Calculated properties

At the r2SCAN level, a Ge-for-Ga substitution (GeGa) (site 2 of 3) in In3Ga3PAs5 (space group Cm) (Ge doping level: 11.1%) shows a unit-cell edge length a of 15.37 angstrom, a b lattice parameter of 4.151 angstrom and a cell parameter along the c axis of 9.879 angstrom.
According to HSE06, a Lu-for-Sc substitution (LuSc) in orthorhombic perovskite scandium orthoaluminate (Lu doping level: 25%) has a unit-cell edge length a of 5.246 angstrom, a b lattice parameter of 7.235 angstrom, a cell parameter along the c axis of 4.968 angstrom, an avg. dopant–NN distance (8 neighbors) of 2.332 angstrom and a per-atom volume change ΔV/V_0 of 1.942 %.
According to r2SCAN, a Cd-for-Na substitution (CdNa) in NaAgF2 (space group P63/mmc) (1 of 8 replaced) has a unit-cell edge length a of 3.249 angstrom, a cell parameter along the c axis of 11.78 angstrom and a per-atom volume change ΔV/V_0 of 2.519 %.
According to r2SCAN, a Zn-for-Hg substitution (ZnHg) (site 3 of 5) in CdHg5Te6 (space group P1) (1 of 10 replaced) has a unit-cell edge length a of 4.619 angstrom, a b lattice parameter of 8.006 angstrom, a cell parameter along the c axis of 12.22 angstrom, an avg. dopant–NN distance (4 neighbors) of 2.689 angstrom and a per-atom volume change ΔV/V_0 of -1.781 %.
At the r2SCAN level, a Se-for-S substitution (SeS) in AgCuHgSiS4 (space group I-4) (1 of 16 replaced) shows a unit-cell edge length a of 5.594 angstrom, a cell parameter along the c axis of 10.68 angstrom, an avg. dopant–NN distance (4 neighbors) of 2.503 angstrom and a per-atom volume change ΔV/V_0 of 0.985 %.
According to PBEsol, MgSc3Au2 (space group P4/mmm) has a unit-cell edge length a of 3.418 angstrom and a cell parameter along the c axis of 10.29 angstrom.
According to PBEsol, CrPtPdNi (space group F222) has a unit-cell edge length a of 5.340 angstrom, a b lattice parameter of 5.342 angstrom and a cell parameter along the c axis of 7.332 angstrom.
According to r2SCAN, a Si-for-Ge substitution (SiGe) in LaIr2Ge (space group I41/amd) (Si doping level: 25%) has a unit-cell edge length a of 4.177 angstrom, a cell parameter along the c axis of 35.92 angstrom, an avg. dopant–NN distance (5 neighbors) of 2.411 angstrom and a per-atom volume change ΔV/V_0 of -1.095 %.
According to r2SCAN, CoNi2Cu3Al6 (space group Cmmm) has a unit-cell edge length a of 5.779 angstrom, a b lattice parameter of 17.36 angstrom and a cell parameter along the c axis of 2.927 angstrom.
At the r2SCAN level, a Zn-for-In substitution (ZnIn) (site 1 of 2) in ordered In0.75Al0.25As (space group P-4m2) (1 of 12 replaced) shows a unit-cell edge length a of 4.201 angstrom, a cell parameter along the c axis of 12.02 angstrom, an avg. dopant–NN distance (4 neighbors) of 2.466 angstrom and a per-atom volume change ΔV/V_0 of -1.570 %.
At the r2SCAN level, Sr2PtZn (space group Amm2) shows a unit-cell edge length a of 4.457 angstrom, a b lattice parameter of 4.517 angstrom, a cell parameter along the c axis of 11.38 angstrom, a volumetric mass density of 6.317 g/cm3, an average distance from each atom to its closest neighbor of 2.874 angstrom and a smallest interatomic separation of 2.564 angstrom.
According to r2SCAN, As substituting for Pd in MoSi2-type Ti2Pd (space group I4/mmm) (1 in 9) has a unit-cell edge length a of 3.129 angstrom, a cell parameter along the c axis of 9.786 angstrom, an avg. dopant–NN distance (8 neighbors) of 2.717 angstrom and a per-atom volume change ΔV/V_0 of 0.229 %.
At the r²SCAN+D3(BJ) level, TiSnS3Se (space group P3m1) shows a unit-cell edge length a of 3.584 angstrom and a cell parameter along the c axis of 23.82 angstrom.
According to r²SCAN+D3(BJ), a W-for-In substitution (WIn) in beta-indium(II) selenide (space group P63/mmc) (1 of 16 replaced) has a unit-cell edge length a of 4.014 angstrom, a cell parameter along the c axis of 16.92 angstrom, an avg. dopant–NN distance (4 neighbors) of 2.504 angstrom and a per-atom volume change ΔV/V_0 of -1.006 %.
According to PBEsol, Nb substituting for U in UAu2Al (space group Pnma) (1 in 8) (remark: not the ground state) has a unit-cell edge length a of 8.468 angstrom, a b lattice parameter of 6.745 angstrom, a cell parameter along the c axis of 5.386 angstrom, an avg. dopant–NN distance (13 neighbors) of 3.092 angstrom and a per-atom volume change ΔV/V_0 of -1.577 %.
According to r2SCAN, Ti5Al2CN2 (space group R-3m) has a unit-cell edge length a of 3.017 angstrom and a cell parameter along the c axis of 48.16 angstrom.
According to HSE06, CsRbCa2Bi2 (space group P4mm) has a unit-cell edge length a of 5.496 angstrom, a cell parameter along the c axis of 8.860 angstrom, a volumetric mass density of 4.445 g/cm3, an average distance from each atom to its closest neighbor of 3.471 angstrom and an average distance from Rb to its 14 nearest neighbors of 4.333 angstrom.
At the r2SCAN level, a Sb-for-Se substitution (SbSe) (next to 1 Cd and 3 Hg) in Cd7HgS6Se2 (space group P3m1) (1 of 6 replaced) shows a unit-cell edge length a of 4.208 angstrom, a cell parameter along the c axis of 27.64 angstrom, an avg. dopant–NN distance (4 neighbors) of 2.714 angstrom and a per-atom volume change ΔV/V_0 of 0.688 %.
At the PBEsol level, Hf3FeCo8 (space group R3m) shows a unit-cell edge length a of 4.740 angstrom and a cell parameter along the c axis of 23.23 angstrom.
According to r2SCAN, a Ta-for-Ti substitution (TaTi) in Ti6Ir7Al16 (space group Fm-3m) (1 of 6 replaced) has a unit-cell edge length a of 12.08 angstrom, an avg. dopant–NN distance (16 neighbors) of 3.012 angstrom and a per-atom volume change ΔV/V_0 of -0.029 %.
At the r²SCAN+D3(BJ) level, I substituting for S (site 4 of 10) in Hf2Zr2NbS10 (space group P3m1) (1 in 30) shows a unit-cell edge length a of 3.604 angstrom, a cell parameter along the c axis of 29.72 angstrom, an avg. dopant–NN distance (3 neighbors) of 2.982 angstrom and a per-atom volume change ΔV/V_0 of 1.861 %.
At the r2SCAN level, an Au-for-Ni substitution (AuNi) in CaNi2Cu4 (space group I4/mmm) (1 of 8 replaced) shows a unit-cell edge length a of 6.248 angstrom, a cell parameter along the c axis of 4.879 angstrom, an avg. dopant–NN distance (10 neighbors) of 2.643 angstrom and a per-atom volume change ΔV/V_0 of 2.479 %.
According to r2SCAN, Ag14GaSn (space group Amm2) has a unit-cell edge length a of 9.435 angstrom, a b lattice parameter of 5.861 angstrom and a cell parameter along the c axis of 10.21 angstrom.
According to r²SCAN+rVV10, a Cd-for-Sb substitution (CdSb) (site 3 of 3) in BiSb3Se6 (space group Cm) (1 of 9 replaced) has a unit-cell edge length a of 6.992 angstrom, a b lattice parameter of 4.052 angstrom, a cell parameter along the c axis of 19.36 angstrom, an avg. dopant–NN distance (6 neighbors) of 2.876 angstrom and a per-atom volume change ΔV/V_0 of -1.667 %.
At the PBEsol level, RuIrCo4 (space group Amm2) shows a unit-cell edge length a of 4.088 angstrom, a b lattice parameter of 2.596 angstrom, a cell parameter along the c axis of 13.16 angstrom, a volumetric mass density of 12.58 g/cm3, an average distance from each atom to its closest neighbor of 2.463 angstrom and a smallest interatomic separation of 2.427 angstrom.
At the r²SCAN+D3(BJ) level, Ta2W3S5Se5 (space group Cm) shows a unit-cell edge length a of 12.76 angstrom, a b lattice parameter of 3.297 angstrom and a cell parameter along the c axis of 14.85 angstrom.
According to PBEsol, a (110) film of MgYPt2 (about 7 Å thick) has a unit-cell edge length a of 4.899 angstrom, a b lattice parameter of 6.049 angstrom, an average distance from each atom to its closest neighbor of 2.754 angstrom and a height difference Δz between the highest and lowest atoms of 5.077 angstrom.
At the r2SCAN level, Ge substituting for Si (9-fold site) in LaPd6Si4 (space group P-6m2) (1 in 12) shows a unit-cell edge length a of 7.092 angstrom, a cell parameter along the c axis of 4.006 angstrom, an avg. dopant–NN distance (9 neighbors) of 2.587 angstrom and a per-atom volume change ΔV/V_0 of 0.658 %.
At the r2SCAN level, a Ge-for-Al substitution (GeAl) in AgAl (space group Fd-3m) (1 of 16 replaced) shows a unit-cell edge length a of 8.093 angstrom, an avg. dopant–NN distance (12 neighbors) of 2.890 angstrom and a per-atom volume change ΔV/V_0 of 0.595 %.
At the r2SCAN level, an Au-for-Fe substitution (AuFe) in awaruite (Ni3Fe) (1 of 8 replaced) shows a unit-cell edge length a of 3.534 angstrom, an avg. dopant–NN distance (12 neighbors) of 2.569 angstrom and a per-atom volume change ΔV/V_0 of 1.724 %.
At the r2SCAN level, a Ge-for-C substitution (GeC) in Al2CO (aluminium monoxycarbide) (space group P-4m2) (1 of 8 replaced) shows a unit-cell edge length a of 3.357 angstrom, a cell parameter along the c axis of 4.119 angstrom, an avg. dopant–NN distance (4 neighbors) of 2.267 angstrom and a per-atom volume change ΔV/V_0 of 4.625 %.
According to PBEsol, a (10-10) thin film of Y6GaAs2 (thickness: approx. 14 Å, indexing: ordered cell) has a unit-cell edge length a of 4.144 angstrom, a b lattice parameter of 7.826 angstrom, an average distance from each atom to its closest neighbor of 2.907 angstrom and a height difference Δz between the highest and lowest atoms of 11.83 angstrom.